Simulation summary

beryllium and zirconium co-doped AlN, hexagonal BN-like polymorph with planarity enforced, 12.5% and 12.5% of cation sites respectively, zero stress, one Al36Be6Zr6N48 special quasirandom structure (SQS)
functional: PBEsol
remark: not checked against measurements
energy relative to the wurtzite phase: 138.1 meV per formula unit

Cd-substituted ZnS in the layered hexagonal phase, kept flat, with Cd at 8.33% cation-site occupancy, zero stress, one Zn44Cd4S48 special quasirandom structure (SQS)
functional: HSE06 on r²SCAN+rVV10 geometries
remark: not checked against measurements
energy relative to the wurtzite phase: 323.2 meV per formula unit

AlN in the NaCl (B1) structure containing 12.5% magnesium and 12.5% hafnium on the metal sites, zero stress, one Al36Mg6Hf6N48 special quasirandom structure (SQS)
functional: HSE06 on r²SCAN+rVV10 geometries
remark: the same calculation in r2SCAN+rVV10 missed its lab check
energy relative to the wurtzite phase: 218.4 meV per formula unit

rock-salt ZnO with 12.5% Ga substitution and 6.25% compensating cation vacancies (both per cation site), zero stress, one Zn39Ga6O48 special quasirandom structure (SQS)
functional: r²SCAN+rVV10
remark: this method missed its lab check
energy relative to the wurtzite phase: 68.3 meV per formula unit